| compound | case | method | remark | result |
|---|---|---|---|---|
| SiH4* dissociation to SiH3* + H* on F/Mo(321) with 10.8 F atoms/nm² | cell cross-section 1.11 nm^2 | RPBE//rev-vdW-DF2 | the layer rearranges into a higher form than its reference, and a lower one may exist; an adsorbed state may be short-lived; it may split as it lands; the saddle has no imaginary mode on a rigid slab; the reactant is unbound in this method, so this means little | activation energy from the adsorbed reactant 0.08 eV |
| an O vacancy with added NH near the interface of Al2O3 on Si(001) | 0.2 Å into the amorphous Al2O3 from interface 1, the upper (001) face of Si against Al2O3 | r2SCAN | one site in one model; shallow levels aren't counted | single stable charge state over the full range of EF in the Si gap 0.00 e |
| PtF4 adsorbed on Pt(111) | - | detailed balance with unit sticking on RPBE//rev-vdW-DF2 | the same calculation in rev-vdW-DF2 missed its lab check on binding energies | log10 of the rate constant for desorption in s⁻¹ at 200 °C 1.7; log10 of the rate constant for desorption in s⁻¹ at 300 °C 4.3; log10 of the rate constant for desorption in s⁻¹ at 400 °C 6.1 |
| Ge(OH)F2-OSiH3 + OH⁻ reaction (aqueous, Ge-O cleavage, SiGe oxide cluster model) | 1 M etchant, 3 more waters treated explicitly, associative channel | ωB97M-V/SMD//B3LYP-D4 | this method missed its lab check | ΔG of the reactant complex vs. separated reactants (25 °C) -28.1 kJ/mol; Gibbs free energy of the first transition state (Ge-O bond formation) relative to the separated reactants at 25 °C -18.5 kJ/mol; Gibbs free energy of the first intermediate (adduct) relative to the separated reactants at 25 °C -25.0 kJ/mol; Gibbs free energy of TS2 (2 H transfers) relative to the separated reactants at 25 °C -17.4 kJ/mol; Gibbs energy ΔG of the 2nd intermediate (addition complex) relative to the infinitely separated reactants at 25 °C -97.6 kJ/mol; TS3 free energy referenced to the free reactants (Ge-O bond making, 25 °C) -71.6 kJ/mol |
| gaseous TeH(NCO) | name: hydrido(isocyanato)tellurium | G0W0@ωB97X-D3(BJ)//ωB97X-D3(BJ) | not checked against measurements | binding energy of the occupied level numbered 2 from the HOMO, degenerate sets counted once 11.2 eV; binding energy of the occupied level numbered 3 from the HOMO, degenerate sets counted once 11.8 eV; binding energy of the occupied level numbered 4 from the HOMO, degenerate sets counted once 13.4 eV; binding energy of the occupied level numbered 5 from the HOMO, degenerate sets counted once 15.6 eV; binding energy of the occupied level numbered 6 from the HOMO, degenerate sets counted once 15.9 eV; binding energy of the occupied level numbered 7 from the HOMO, degenerate sets counted once 16.2 eV |
| GaAs:Sb (F-43m, N_Sb = 6.9×10²⁰ cm⁻³, 3.12% of As sites) | periodically repeated neutral dopants, lattice constants fixed at the undoped r2SCAN values, no SOC | LAK on r²SCAN geometries | not checked against measurements | Ec(L) − E_CBM in the undoped host 0.269 eV; doping shift ΔEL − ΔEc of the CB valley at L relative to the band edge -0.003 eV |
| wet-etch step in which HCl in water breaks the Cd-Se bond of the CdSe cluster model Cd(OH)(H2O)2-SeH | 3 additional explicit water molecules, 1 M preassociated etchant, incoming ligand binds to the metal first | ωB97M-V/C-PCM//B3LYP-D4 | this method missed its lab check; includes the metal's uptake of water; the metal may hold too few waters | ΔG of the reactant complex vs. separated reactants (25 °C) -92.7 kJ/mol; Gibbs energy at 25 °C of transition state 1 (Cd–Cl formation with Cd–O scission) with respect to the infinitely separated reactants -82.9 kJ/mol; Gibbs free energy change from the separated reactants to the bond-intact intermediate bearing a new non-water ligand on the metal center at 25 °C -101.5 kJ/mol; Gibbs free energy of TS2 (Cd–Se bond cleavage) relative to the separated reactants at 25 °C -53.1 kJ/mol; Gibbs energy ΔG of the post-reactive complex relative to the reactants at infinite separation (25 °C) -62.8 kJ/mol |
| HfF4 (100) surface | ligand transfer F* + SiI4 → I* + SiFI3, which hands I to a top Hf atom (originally bonded to 6 F), 1.52 nm^2 surface supercell | rev-vdW-DF2//r²SCAN+rVV10 | r2SCAN+rVV10 missed its lab check on barriers; the product has a lower form | overall energy barrier, desorption included (largest energy rise from any state to any later state) 0.99 eV |
| otherwise clean GaN(10-10) surface | reaction NH3(g) + Cl* → NH2* + HCl(g) (exchange with a surface group; the molecule's H atom bonds to the surface group's Cl atom, and the rest of the molecule stays on the surface) at a surface Ga atom, H on an adjacent N, 1.32 nm² surface cell | HSE06-D3(BJ)//r²SCAN+rVV10 | not checked against measurements; a higher saddle may lie on the way; the barrier may be largely the molecule's release from another site | transition-state energy relative to the adsorbed state 2.98 eV; transition-state energy relative to the separated reactants 1.09 eV; backward barrier from the adsorbed products 0.19 eV; overall activation energy, largest rise from any state to a later one, with desorption included 3.44 eV |
| solid Pd(C8H8F6NO2)2 (C8H8F6NO2 has SMILES COCCN=C(C=C([O-])C(F)(F)F)C(F)(F)F) | molecular crystal, space group P-1, 2 formula units per primitive cell, an ordered model of a disordered crystal | PBE0-D4//rev-vdW-DF2 | the same calculation in rev-vdW-DF2 missed its lab check on differences between like compounds | enthalpy change on sublimation at 298 K 112.3 kJ/mol |
| m-zirconia | C in an interstitial position, spin-polarized, total moment 1 μB at charge state -1 and 0 μB at charge state -2, not the lowest-energy structure but a metastable one at charge state -2 | r²SCAN + one-dimensional multiphonon theory with HSE06 coupling | one charge is never the lowest (negative U); such values missed their lab check badly, and real capture can be far faster | direct multiphonon-emission cross section for conduction-band electron capture at room temperature, q = -1 3.3e-17 cm² |
| hydroxylated (101) face of α-cristobalite SiO2 with 4.9 OH nm⁻² present as single silanols | band of the rock of CH2 bonded to two C (mixed with the bend of CH bonded to two C and Ir; the higher in wavenumber of 2 such; one mode per cell) at the reacting site after the step O-H* + Ir(MeCp)(chd) → O-Ir(chd)* + MeCpH (chd = 1,3-cyclohexadiene), supercell cross-section 1.6 nm² | rev-vdW-DF2 | such values missed their lab check in r2SCAN+rVV10; the product may have lower forms | harmonic wavenumber 1008 cm⁻¹ |
| otherwise clean InP(110) surface | reaction C2H5* + H* → C2H6(g) (recombinative desorption) at two bonded surface atoms (In-C2H5 and P-H), periodic surface cell, 1.47 nm² | r²SCAN+rVV10 | - | zero-point vibrational energy correction to the barrier height -0.09 eV; ΔZPE of reaction (to separated products) 0.06 eV |
| amorphous Ta2O5 | reaction Ta-O + H2S → Ta-SH + H-O of one molecule with one Ta-O bond, at one 1.9 Å bond picked as typical, with the attacked Ta bonded to 6 O, and the leaving O to 2 Ta at an angle of 141° to the bond | r²SCAN+rVV10 | barely checked against measurements; a learned potential made the glass; other bonds change too; probably about 0.2 eV too low, to judge by coupled cluster on molecules; the search is unsure in glasses with a metal; the attacked bond doesn't fully break | E(TS) − E(free molecule) − E(empty glass) 2.21 eV; E_act with respect to the molecule's most favorable state next to the bond 0.54 eV |
| Cu diffusion along the Σ13 (510)[001] symmetric tilt grain boundary in fcc Al | - | PBEsol | the same calculation in r2SCAN missed its lab check | Arrhenius activation energy for diffusion along [001], including any point-defect formation term 0.42 eV |
| Ge(111), with one F on each top Ge atom | etch step (*Ge)3GeF + NH3(g) → (*Ge)3Ge(NH2) + HF(g) (NH3 replacing F), 1.25 nm² cell | HSE06-D3(BJ)//r²SCAN+rVV10 | not checked against measurements | binding energy of the reactant on the surface before reaction (negative if bound) -0.75 eV; ΔEr from isolated reactants to desorbed products 0.11 eV; final-state energy before desorption, relative to the separated reactants -0.30 eV; desorption energy of the volatile product 0.40 eV |